PtAlGe (F4̄3m, cubic) by DFT-r2SCAN (remark: metallic, and in good metals electrons carry most of the heat) -> bulk over shear modulus 4.48, longitudinal sound speed 4.38 km/s, transverse sound speed 1.82 km/s, mean sound speed 2.06 km/s, Debye temperature 236 K, minimum lattice thermal conductivity 0.67 W/(m K)
CuPdSnS₄ (Imma, orthorhombic) by DFT-r2SCAN (remark: metallic, and in good metals electrons carry most of the heat) -> bulk over shear modulus 2.65, longitudinal sound speed 5.10 km/s, transverse sound speed 2.56 km/s, mean sound speed 2.87 km/s, Debye temperature 319 K, minimum lattice thermal conductivity 0.79 W/(m K)
Na₅NpO₆ (C2/m, monoclinic) by DFT-r2SCAN -> bulk over shear modulus 1.55, longitudinal sound speed 4.81 km/s, transverse sound speed 2.83 km/s, mean sound speed 3.14 km/s, Debye temperature 399 K, minimum lattice thermal conductivity 1.1 W/(m K)
Li₄SrN₂ (I4₁/amd, tetragonal) by DFT-r2SCAN -> bulk over shear modulus 1.87, longitudinal sound speed 6.30 km/s, transverse sound speed 3.52 km/s, mean sound speed 3.92 km/s, Debye temperature 486 K, minimum lattice thermal conductivity 1.3 W/(m K)